{"formula": "clean Si(100)-p(2×2) with buckled dimers", "case": "surface Si atom (bonded to 4 Si, and to Hf of the adsorbate; 1.6 Å below the adsorbate-free surface's top heavy atom) beside reacted HfCl4 (split into Cl2Hf (on Si) and 2 × Cl (on Si)), coverage 0.85 per nm²", "xc": "HSE06 ΔSCF on r2SCAN+rVV10 geometries", "remark": "its lab check passed, but had no case like this; other products may be lower", "Si 2p3/2 binding energy (referenced to the vacuum level of the adsorbate-free surface, calibrated to one measured line) [eV]": 104.30, "XPS chemical shift of Si 2p3/2 from the substrate component [eV]": 0.00}